LDA predicts that NbV₂B₃ in I4/mmm has an electronic density of states near the Fermi level (within about 0.4 eV) of 0.269 states/eV per atom. optB86b-vdW gives fluorite-type CoSi₂(111) surface in Fm-3m (15.3 Å film) (remark: doubtful: it includes the strain energy of another functional's geometry) a γ_surf of 1.74 J m-2.